{"formula": "alpha-GaN", "case": "complex formed by germanium on the gallium site and interstitial fluorine, charge +1, spin 1/2, about C1 symmetry, nucleus: Ge with 4 N at 1.89 to 1.91 Å, part of the defect, 4.11 Å from the atom with the most spin", "xc": "HSE06", "remark": "this charge is never the stable one; the isotropic part lacks core polarization", "smallest-magnitude principal value of the ⁷³Ge hyperfine tensor [MHz]": 0.07, "intermediate-magnitude principal value of the ⁷³Ge hyperfine tensor [MHz]": 0.22, "⁷³Ge A-tensor eigenvalue of largest magnitude [MHz]": 0.25}